Relaxed structures from a DFT study of interstitial Li at the C core of the Frank partial of vacancy type in SiC (P63mc)

They can include metastable forms and reference structures, such as a clean host or a free molecule. Learned potentials proposed many of the starting structures, and made any amorphous part.

The defect in the dipole's cell (C360LiSi360, charge +1), relaxed in r2SCAN:
721
Lattice="15.9459 -19.0004 0.0069 16.0182 19.0004 0.1043 0 0 12.3107" pbc="T T T"
C 15.937 -9.073 0.032
C 21.253 -8.997 0.053
Si 19.474 -8.434 0.05
C 14.199 -6.487 0.053
C 19.483 -6.547 0.075
Si 15.987 -5.93 0.072
Si 21.238 -5.866 0.077
C 16.036 -4.059 0.11
C 21.256 -4 0.097
C 10.72 -3.71 0.075
Si 17.801 -3.437 0.114
Si 12.566 -3.34 0.108
C 8.994 2.888 0.122
Si 21.251 3.992 0.149
C 10.691 5.611 0.12
Si 7.115 5.749 0.068
C 16.012 5.931 0.127
C 21.277 5.854 0.107
Si 12.462 6.38 0.123
Si 17.773 6.572 0.117
C 7.127 7.654 0.066
C 12.469 8.256 0.099
C 17.768 8.464 0.091
Si 10.66 8.683 0.089
Si 15.992 9.079 0.092
C 10.663 10.563 0.066
C 17.881 -1.564 0.155
C 12.72 -1.514 0.195
Si 16.144 -0.934 0.167
Si 21.364 -0.913 0.154
C 16.133 0.931 0.2
Si 14.4 1.553 0.215
Si 19.545 1.552 0.228
C 14.298 3.411 0.169
C 19.495 3.423 0.16
Si 10.746 3.762 0.16
Si 16.038 4.058 0.158
Si 11.038 -0.855 0.254
C 11.061 0.928 0.302
C 21.28 0.917 0.308
Si 9.257 1.079 0.389
Li 8.579 -1.297 0.648
Si 6.312 0.252 1.231
C 4.479 -0.359 1.342
C 25.258 0.463 1.345
Si 7.974 -5.222 1.446
C 8.005 -3.281 1.372
C 2.617 -2.902 1.439
Si 4.434 -2.308 1.415
Si 0.78 0.326 1.421
C 16.779 -16.752 1.466
C 18.616 -14.2 1.518
C 13.232 -14.035 1.499
Si 15.03 -13.486 1.511
Si 20.403 -13.517 1.547
C 15.042 -11.568 1.542
C 9.731 -11.095 1.517
Si 13.286 -10.822 1.536
C 7.946 -8.382 1.497
Si 11.517 -8.149 1.538
C 6.168 -5.664 1.468
Si 24.231 -1.103 1.54
C 30.888 -0.305 1.534
Si 27.184 0.534 1.477
C 6.345 2.285 1.475
Si 2.657 2.881 1.466
C 20.401 -11.589 1.575
Si 18.607 -10.996 1.562
C 18.599 -9.096 1.582
C 13.267 -8.929 1.555
C 23.925 -8.748 1.602
Si 16.831 -8.457 1.579
Si 22.118 -8.306 1.597
C 16.847 -6.567 1.607
C 22.119 -6.438 1.612
C 11.524 -6.265 1.558
Si 18.613 -5.937 1.617
Si 13.346 -5.834 1.595
Si 23.866 -5.711 1.602
C 18.65 -4.064 1.647
C 13.405 -3.982 1.646
C 23.845 -3.891 1.599
Si 20.401 -3.404 1.645
Si 9.867 -3.054 1.642
Si 25.498 -2.977 1.593
C 29.107 -2.932 1.565
C 27.365 2.523 1.561
Si 29.185 3.029 1.573
Si 8.038 3.317 1.64
Si 23.879 3.803 1.578
C 8.027 5.22 1.621
C 23.933 5.65 1.588
Si 25.754 6.006 1.6
Si 20.416 6.51 1.644
C 9.797 7.982 1.631
Si 7.982 8.376 1.608
C 15.124 8.424 1.636
C 20.418 8.393 1.621
Si 23.995 8.725 1.606
Si 13.33 8.943 1.633
Si 18.654 9.076 1.626
C 13.319 10.842 1.609
C 18.639 10.975 1.606
Si 11.51 11.299 1.603
Si 22.203 11.416 1.599
Si 16.854 11.633 1.604
C 11.495 13.214 1.59
C 16.836 13.556 1.581
Si 13.214 14.089 1.58
Si 18.629 14.17 1.573
Si 14.965 16.756 1.552
Si 15.193 -3.418 1.656
C 15.291 -1.554 1.706
C 20.496 -1.543 1.687
Si 13.571 -0.914 1.739
Si 18.739 -0.936 1.699
Si 16.966 1.563 1.739
C 11.684 3.326 1.713
C 16.899 3.439 1.701
C 22.094 3.362 1.692
Si 13.418 3.995 1.703
Si 18.645 4.057 1.695
C 13.374 5.843 1.667
C 18.642 5.933 1.66
Si 9.778 6.102 1.651
Si 15.129 6.539 1.662
C 10.025 -1.189 1.849
C 13.577 0.927 1.766
C 18.702 0.928 1.757
Si 11.845 1.516 1.824
Si 22.171 1.516 1.886
C 8.794 -0.034 2.073
C 7.289 -0.542 2.601
Si 24.479 1.278 2.832
Si 7.173 -2.505 2.898
Si 3.552 0.309 2.918
C 14.038 -16.69 3.002
Si 15.869 -16.095 3.011
C 15.912 -14.171 3.045
Si 12.381 -13.295 3.043
Si 8.848 -7.847 3.035
C 8.835 -5.94 3.009
Si 5.31 -4.947 3.003
C 5.344 -2.997 2.956
C 1.712 -0.323 2.95
C 28.057 -0.268 3.038
C 3.582 2.238 2.996
Si 5.397 2.913 3.027
Si 17.71 -13.554 3.061
C 17.717 -11.636 3.093
C 12.384 -11.381 3.07
Si 15.942 -10.968 3.087
Si 21.264 -10.884 3.123
Si 10.638 -10.567 3.059
C 15.937 -9.073 3.11
C 21.253 -8.997 3.131
C 10.601 -8.673 3.07
Si 14.181 -8.366 3.102
Si 19.474 -8.434 3.128
Si 24.798 -8.041 3.142
C 14.199 -6.487 3.132
C 24.8 -6.17 3.14
Si 10.67 -5.584 3.102
Si 26.52 -5.268 3.135
Si 22.993 -3.316 3.138
C 26.493 -3.338 3.128
Si 28.155 -2.332 3.099
C 23.158 -1.42 3.112
Si 29.955 0.358 3.07
C 24.699 3.096 3.095
Si 26.543 3.328 3.11
C 5.382 4.871 3.079
C 26.601 5.251 3.134
Si 7.115 5.75 3.147
Si 23.076 6.332 3.138
C 7.127 7.654 3.144
C 23.077 8.208 3.144
C 10.663 10.563 3.144
C 21.304 10.852 3.14
C 15.973 10.982 3.147
Si 14.173 11.553 3.143
Si 19.536 11.586 3.139
C 14.145 13.495 3.122
C 19.527 13.51 3.115
Si 15.924 14.189 3.117
C 15.898 16.118 3.093
Si 17.717 16.752 3.081
C 19.483 -6.547 3.152
Si 15.987 -5.93 3.15
Si 21.238 -5.866 3.155
C 16.036 -4.059 3.189
C 21.255 -4 3.175
C 10.725 -3.719 3.169
Si 17.801 -3.438 3.193
Si 12.568 -3.339 3.194
C 17.881 -1.564 3.234
Si 16.145 -0.934 3.248
Si 21.363 -0.913 3.232
C 8.994 2.869 3.203
C 14.298 3.411 3.248
C 19.495 3.423 3.238
Si 10.741 3.754 3.241
Si 21.251 3.992 3.227
Si 16.038 4.058 3.236
C 10.69 5.608 3.199
C 16.012 5.931 3.205
C 21.277 5.854 3.185
Si 12.461 6.378 3.201
Si 17.773 6.572 3.196
C 12.469 8.255 3.177
C 17.768 8.464 3.169
Si 10.66 8.683 3.167
Si 21.322 8.958 3.154
Si 15.991 9.079 3.17
C 12.712 -1.513 3.28
C 16.133 0.93 3.279
Si 14.4 1.553 3.296
Si 19.545 1.552 3.305
Si 11.016 -0.862 3.361
C 11.059 0.924 3.39
C 21.28 0.917 3.386
Si 9.243 1.042 3.504
Si 6.346 0.246 4.309
C 4.49 -0.353 4.418
C 25.258 0.463 4.423
C 16.779 -16.751 4.544
C 6.166 -5.669 4.548
Si 7.97 -5.222 4.532
C 8.001 -3.31 4.47
C 2.625 -2.899 4.515
Si 4.45 -2.302 4.489
Si 0.781 0.327 4.499
Si 2.658 2.881 4.545
C 18.616 -14.199 4.596
C 13.232 -14.035 4.576
Si 15.03 -13.486 4.589
Si 20.403 -13.516 4.625
C 15.042 -11.568 4.62
C 9.731 -11.095 4.594
Si 18.607 -10.995 4.64
Si 13.286 -10.822 4.614
C 13.267 -8.929 4.633
C 7.946 -8.381 4.574
Si 11.517 -8.149 4.618
C 11.524 -6.267 4.639
C 29.107 -2.932 4.643
Si 24.231 -1.103 4.618
C 30.888 -0.304 4.611
Si 27.184 0.534 4.555
C 6.348 2.288 4.555
C 27.364 2.524 4.638
Si 14.966 16.756 4.629
C 20.401 -11.589 4.652
C 18.599 -9.096 4.66
C 23.925 -8.748 4.68
Si 16.831 -8.457 4.657
Si 22.118 -8.306 4.675
C 16.847 -6.567 4.685
C 22.119 -6.438 4.69
Si 18.613 -5.937 4.695
Si 13.346 -5.834 4.674
Si 23.866 -5.711 4.68
C 18.65 -4.064 4.725
C 13.406 -3.984 4.727
C 23.845 -3.891 4.677
Si 15.192 -3.419 4.735
Si 20.401 -3.404 4.723
Si 9.821 -3.01 4.701
Si 25.498 -2.977 4.67
Si 29.185 3.029 4.65
Si 8.038 3.314 4.715
Si 23.879 3.803 4.655
C 8.028 5.219 4.699
C 23.933 5.65 4.665
C 13.374 5.843 4.745
C 18.643 5.933 4.738
Si 25.754 6.006 4.678
Si 9.778 6.1 4.729
Si 15.128 6.538 4.739
Si 20.417 6.51 4.721
C 9.797 7.981 4.709
Si 7.982 8.375 4.685
C 15.124 8.424 4.714
C 20.418 8.394 4.698
Si 23.995 8.726 4.683
Si 13.33 8.943 4.711
Si 18.655 9.078 4.703
C 13.319 10.842 4.686
C 18.641 10.978 4.682
Si 11.51 11.299 4.681
Si 22.202 11.417 4.677
Si 16.856 11.634 4.681
C 11.495 13.214 4.667
C 16.84 13.558 4.658
Si 13.214 14.089 4.658
Si 18.635 14.175 4.65
C 15.289 -1.554 4.786
C 20.496 -1.543 4.765
Si 13.568 -0.914 4.818
Si 18.739 -0.936 4.777
C 13.578 0.927 4.846
C 18.702 0.928 4.835
Si 16.966 1.563 4.817
C 11.684 3.324 4.793
C 16.899 3.44 4.779
C 22.094 3.362 4.77
Si 13.417 3.994 4.782
Si 18.646 4.057 4.772
C 9.958 -1.179 4.902
Si 11.843 1.513 4.905
Si 22.171 1.516 4.963
C 8.771 -0.065 5.128
C 7.284 -0.553 5.682
Si 24.48 1.277 5.909
C 5.344 -2.999 6.035
Si 7.177 -2.504 5.966
C 1.713 -0.322 6.027
Si 3.557 0.31 5.991
C 14.038 -16.69 6.08
Si 15.869 -16.095 6.088
C 15.912 -14.171 6.123
Si 17.71 -13.554 6.139
Si 12.381 -13.295 6.12
C 12.384 -11.381 6.148
Si 10.637 -10.568 6.137
C 10.601 -8.675 6.148
Si 8.848 -7.848 6.114
C 8.834 -5.945 6.089
Si 5.31 -4.946 6.079
C 28.056 -0.268 6.116
Si 29.955 0.358 6.147
C 3.583 2.24 6.074
Si 5.398 2.913 6.104
C 17.717 -11.636 6.171
Si 15.942 -10.968 6.165
Si 21.264 -10.884 6.2
C 15.937 -9.073 6.188
C 21.253 -8.997 6.208
Si 14.181 -8.366 6.18
Si 19.474 -8.435 6.206
Si 24.798 -8.041 6.22
C 14.199 -6.488 6.21
C 19.483 -6.547 6.23
C 24.8 -6.17 6.217
Si 15.987 -5.93 6.228
Si 21.238 -5.866 6.232
Si 10.664 -5.573 6.175
Si 26.52 -5.268 6.213
C 10.712 -3.706 6.231
Si 22.994 -3.316 6.215
C 26.493 -3.338 6.206
Si 28.155 -2.332 6.176
C 23.159 -1.42 6.189
C 24.699 3.096 6.172
Si 26.543 3.328 6.188
C 5.381 4.872 6.157
C 26.601 5.251 6.212
Si 7.116 5.749 6.224
Si 23.076 6.332 6.216
C 7.127 7.654 6.222
C 23.077 8.208 6.22
C 17.769 8.465 6.246
Si 10.66 8.683 6.245
Si 21.321 8.958 6.232
Si 15.992 9.079 6.247
C 10.663 10.563 6.222
C 21.304 10.85 6.217
C 15.973 10.983 6.224
Si 14.173 11.553 6.22
Si 19.537 11.587 6.216
C 14.146 13.495 6.199
C 19.527 13.51 6.193
Si 15.925 14.189 6.193
C 15.899 16.119 6.17
Si 17.72 16.753 6.156
C 16.036 -4.06 6.267
C 21.256 -4 6.253
Si 17.801 -3.438 6.271
Si 12.555 -3.337 6.268
C 17.88 -1.564 6.312
Si 16.143 -0.934 6.326
Si 21.364 -0.913 6.31
C 8.991 2.864 6.278
C 14.298 3.411 6.326
C 19.496 3.423 6.316
Si 10.737 3.749 6.318
Si 21.252 3.992 6.304
Si 16.038 4.058 6.314
C 10.69 5.605 6.277
C 16.012 5.931 6.282
C 21.277 5.854 6.262
Si 12.46 6.377 6.279
Si 17.773 6.572 6.273
C 12.468 8.254 6.255
C 12.698 -1.511 6.354
Si 10.989 -0.871 6.414
C 16.133 0.931 6.357
Si 14.4 1.552 6.374
Si 19.546 1.552 6.383
C 11.047 0.917 6.464
C 21.281 0.917 6.464
Si 9.227 1.027 6.56
Si 6.346 0.239 7.373
C 7.997 -3.313 7.545
C 4.487 -0.354 7.494
C 25.258 0.463 7.501
C 16.779 -16.751 7.621
C 6.164 -5.672 7.626
Si 7.969 -5.225 7.607
C 2.622 -2.9 7.592
Si 4.447 -2.303 7.561
Si 0.78 0.327 7.574
Si 27.184 0.534 7.632
C 6.346 2.287 7.633
Si 2.658 2.881 7.621
C 18.615 -14.199 7.674
C 13.232 -14.035 7.654
Si 15.03 -13.486 7.667
Si 20.403 -13.516 7.702
C 15.042 -11.568 7.698
C 20.401 -11.588 7.73
C 9.731 -11.096 7.672
Si 18.607 -10.995 7.717
Si 13.286 -10.821 7.691
C 18.599 -9.096 7.738
C 13.267 -8.928 7.711
Si 16.832 -8.457 7.734
C 7.945 -8.384 7.652
Si 11.516 -8.147 7.694
C 11.522 -6.263 7.713
Si 25.498 -2.977 7.748
C 29.106 -2.932 7.719
Si 24.231 -1.103 7.695
C 30.887 -0.305 7.688
C 27.364 2.523 7.716
Si 29.185 3.029 7.728
Si 23.879 3.802 7.733
C 23.933 5.65 7.743
C 11.495 13.214 7.745
C 16.838 13.557 7.735
Si 13.214 14.089 7.735
Si 18.633 14.174 7.726
Si 14.965 16.756 7.705
C 23.925 -8.748 7.757
Si 22.118 -8.306 7.753
C 16.847 -6.568 7.763
C 22.119 -6.438 7.768
Si 18.614 -5.937 7.772
Si 13.344 -5.833 7.75
Si 23.866 -5.711 7.757
C 18.651 -4.064 7.802
C 13.401 -3.983 7.802
C 23.846 -3.891 7.755
Si 15.189 -3.418 7.812
Si 20.401 -3.404 7.8
Si 9.815 -3.011 7.77
C 20.497 -1.544 7.842
Si 8.036 3.311 7.788
C 22.094 3.362 7.848
Si 18.646 4.057 7.85
C 8.028 5.218 7.776
C 13.373 5.841 7.822
C 18.643 5.933 7.815
Si 25.754 6.005 7.755
Si 9.777 6.1 7.805
Si 15.128 6.538 7.816
Si 20.416 6.51 7.799
C 9.797 7.981 7.786
Si 7.982 8.376 7.763
C 15.123 8.423 7.791
C 20.418 8.393 7.775
Si 23.994 8.724 7.761
Si 13.33 8.943 7.788
Si 18.655 9.078 7.78
C 13.319 10.842 7.763
C 18.64 10.977 7.759
Si 11.51 11.299 7.758
Si 22.201 11.415 7.754
Si 16.856 11.634 7.758
C 15.283 -1.553 7.862
Si 13.558 -0.915 7.89
Si 18.74 -0.936 7.854
C 13.573 0.926 7.923
C 18.703 0.928 7.912
Si 16.968 1.564 7.894
C 11.682 3.319 7.87
C 16.9 3.44 7.856
Si 13.415 3.992 7.859
C 9.949 -1.181 7.983
Si 11.835 1.506 7.976
Si 22.171 1.516 8.041
C 8.762 -0.067 8.209
C 7.275 -0.554 8.761
Si 7.168 -2.508 9.026
Si 24.48 1.278 8.987
C 5.336 -3.002 9.112
C 1.709 -0.323 9.103
Si 3.55 0.309 9.063
C 14.038 -16.69 9.157
Si 15.869 -16.095 9.166
C 15.912 -14.171 9.201
Si 17.71 -13.554 9.216
Si 12.381 -13.296 9.198
C 17.717 -11.636 9.249
C 12.384 -11.381 9.225
Si 15.942 -10.968 9.243
Si 10.638 -10.569 9.214
C 10.601 -8.676 9.225
Si 8.849 -7.853 9.189
C 8.835 -5.953 9.163
Si 5.306 -4.951 9.154
C 28.057 -0.268 9.193
Si 29.955 0.358 9.225
C 3.581 2.239 9.151
Si 5.396 2.915 9.177
C 5.381 4.873 9.234
C 15.895 16.118 9.246
Si 17.712 16.752 9.23
Si 21.264 -10.884 9.278
C 15.937 -9.073 9.265
C 21.253 -8.997 9.286
Si 14.181 -8.366 9.257
Si 19.474 -8.434 9.283
Si 24.798 -8.041 9.297
C 14.199 -6.488 9.286
C 19.483 -6.547 9.308
C 24.8 -6.17 9.295
Si 15.987 -5.93 9.304
Si 21.238 -5.866 9.31
Si 10.664 -5.575 9.251
Si 26.52 -5.268 9.29
C 16.036 -4.06 9.343
C 21.256 -4 9.331
C 10.707 -3.706 9.309
Si 17.801 -3.438 9.347
Si 12.554 -3.338 9.344
Si 22.994 -3.316 9.293
C 26.493 -3.338 9.284
Si 28.155 -2.333 9.254
C 23.159 -1.42 9.267
C 24.699 3.096 9.25
Si 26.543 3.327 9.266
C 26.601 5.25 9.29
Si 7.115 5.75 9.3
C 21.277 5.854 9.34
Si 23.075 6.331 9.294
Si 17.773 6.572 9.35
C 7.127 7.654 9.299
C 23.077 8.207 9.299
C 12.469 8.254 9.332
C 17.768 8.464 9.323
Si 10.66 8.683 9.322
Si 21.321 8.955 9.309
Si 15.991 9.079 9.324
C 10.663 10.563 9.299
C 21.302 10.847 9.294
C 15.973 10.982 9.301
Si 14.172 11.553 9.297
Si 19.535 11.585 9.294
C 14.144 13.494 9.277
C 19.524 13.507 9.271
Si 15.922 14.188 9.27
C 17.881 -1.564 9.388
C 12.694 -1.512 9.433
Si 16.144 -0.934 9.399
Si 21.364 -0.913 9.387
C 16.133 0.931 9.433
Si 14.401 1.553 9.447
C 8.99 2.867 9.356
C 14.299 3.411 9.402
C 19.496 3.423 9.393
Si 10.738 3.753 9.393
Si 21.252 3.992 9.382
Si 16.038 4.059 9.391
C 10.689 5.607 9.353
C 16.012 5.931 9.359
Si 12.46 6.378 9.356
Si 10.984 -0.877 9.488
C 11.044 0.91 9.545
C 21.281 0.917 9.541
Si 19.546 1.552 9.461
Si 9.229 1.035 9.624
Si 6.324 0.247 10.433
C 7.989 -3.335 10.605
Si 4.421 -2.307 10.625
C 4.475 -0.358 10.569
C 25.258 0.463 10.578
C 16.778 -16.752 10.699
C 13.232 -14.035 10.732
Si 15.03 -13.486 10.744
C 9.731 -11.095 10.75
C 7.945 -8.384 10.73
C 6.16 -5.679 10.702
Si 7.968 -5.245 10.677
C 2.609 -2.903 10.666
Si 0.779 0.326 10.653
Si 27.184 0.534 10.71
C 6.343 2.288 10.708
Si 2.657 2.881 10.698
C 18.615 -14.2 10.751
Si 20.403 -13.516 10.78
C 15.042 -11.568 10.775
C 20.401 -11.588 10.808
Si 18.607 -10.995 10.795
Si 13.286 -10.822 10.769
C 18.599 -9.096 10.815
C 13.267 -8.928 10.788
C 23.925 -8.748 10.835
Si 16.831 -8.457 10.812
Si 22.118 -8.306 10.83
Si 11.517 -8.148 10.77
C 16.847 -6.567 10.84
C 22.119 -6.438 10.846
C 11.524 -6.264 10.789
Si 18.613 -5.937 10.85
Si 13.346 -5.834 10.827
Si 23.866 -5.711 10.835
C 23.846 -3.891 10.832
Si 9.812 -3.023 10.849
Si 25.498 -2.977 10.826
C 29.107 -2.933 10.798
Si 24.231 -1.103 10.773
C 30.888 -0.305 10.767
C 27.364 2.523 10.794
Si 29.185 3.028 10.806
Si 23.879 3.802 10.811
C 23.933 5.65 10.821
Si 25.754 6.005 10.833
Si 7.982 8.376 10.84
Si 23.995 8.723 10.839
C 13.319 10.842 10.841
C 18.638 10.974 10.836
Si 11.51 11.299 10.836
Si 22.199 11.409 10.83
Si 16.854 11.632 10.835
C 11.495 13.214 10.822
C 16.835 13.555 10.813
Si 13.214 14.088 10.813
Si 18.627 14.169 10.802
Si 14.965 16.756 10.783
C 18.65 -4.064 10.879
C 13.404 -3.984 10.876
Si 15.192 -3.418 10.887
Si 20.401 -3.404 10.878
C 15.289 -1.554 10.936
C 20.496 -1.543 10.92
Si 18.739 -0.936 10.931
Si 8.034 3.317 10.862
C 11.684 3.325 10.944
C 16.899 3.44 10.934
C 22.094 3.362 10.926
Si 13.418 3.994 10.935
Si 18.646 4.057 10.928
C 8.027 5.22 10.852
C 13.374 5.843 10.9
C 18.643 5.933 10.893
Si 9.778 6.102 10.882
Si 15.129 6.539 10.894
Si 20.416 6.51 10.877
C 9.797 7.982 10.864
C 15.124 8.424 10.869
C 20.418 8.393 10.853
Si 13.33 8.943 10.866
Si 18.654 9.076 10.857
Si 13.569 -0.913 10.96
C 13.578 0.928 10.996
C 18.702 0.928 10.99
Si 11.845 1.515 11.044
Si 16.967 1.564 10.971
C 9.943 -1.184 11.086
Si 22.171 1.516 11.119
C 8.752 -0.048 11.284
C 7.222 -0.562 11.816
Si 7.065 -2.604 12.042
Si 3.55 0.309 12.144
Si 24.479 1.277 12.065
C 14.038 -16.69 12.235
Si 15.869 -16.096 12.244
C 8.837 -5.945 12.241
Si 5.288 -4.977 12.231
C 5.282 -3.032 12.18
C 1.711 -0.324 12.182
C 3.581 2.238 12.229
C 15.912 -14.171 12.278
Si 17.71 -13.554 12.294
Si 12.381 -13.295 12.276
C 17.717 -11.636 12.326
C 12.384 -11.381 12.303
Si 15.942 -10.969 12.32
Si 10.638 -10.568 12.292
C 10.601 -8.674 12.303
Si 14.181 -8.366 12.335
Si 8.849 -7.851 12.269
Si 10.67 -5.58 12.327
Si 28.155 -2.333 12.332
C 23.159 -1.42 12.345
C 28.057 -0.268 12.271
Si 29.955 0.358 12.303
Si 5.395 2.914 12.255
C 24.699 3.096 12.328
Si 26.543 3.327 12.343
C 5.381 4.871 12.312
C 19.513 13.496 12.348
Si 15.923 14.188 12.349
C 15.897 16.118 12.326
Si 17.714 16.751 12.311
Si 21.264 -10.884 12.355
Si 24.798 -8.04 12.375
C 24.8 -6.17 12.373
Si 26.52 -5.268 12.368
Si 22.994 -3.316 12.371
C 26.493 -3.338 12.362
C 26.601 5.251 12.367
Si 23.075 6.331 12.372
C 23.077 8.208 12.377
Si 21.321 8.956 12.388
C 21.302 10.85 12.375
C 15.973 10.982 12.38
Si 14.172 11.553 12.376
Si 19.53 11.578 12.372
C 14.144 13.494 12.355
